Computed values

When BeAg2GeSe4 (I-4) is calculated with r²SCAN, the average electron effective mass is 0.14 m₀.
We ran r²SCAN on GaBPSb (I212121) and found that its average electron effective mass is 0.28 m₀.
When NaLiMgCl4 (P2/m) is calculated with r2SCAN+D3(BJ), the average electron effective mass is 0.41 m₀.
When BaSn2Te3 (P-3m1) is calculated with PBEsol, the average electron effective mass is 0.17 m₀.
When Ca2ZrPbO6 (R3) is calculated with PBEsol, the average electron effective mass is 0.72 m₀.
When MgCu2SiSe4 (I-42m) is calculated with HISS, the average electron effective mass is 0.19 m₀.
When Sr2PdO4 (Cmmm) is calculated with PBEsol, the average electron effective mass is 1.74 m₀.
We ran r²SCAN on NaScW2O8 (I-4) and found that its average electron effective mass is 2.08 m₀.
We ran rMS-RPBEl on CsAu3Te2 (P-3m1) and found that its average electron effective mass is 0.51 m₀.
We ran rev-vdW-DF2+U on YSbV2O8 (I-4m2) and found that its average electron effective mass is 1.69 m₀.
We ran PBEsol on BaCaOsO6 (P3) (remark: doubtful) and found that its average electron effective mass is 1.34 m₀.
When KGaSe2 (C2/c) is calculated with r²SCAN (remark: doubtful), the average electron effective mass is 0.97 m₀.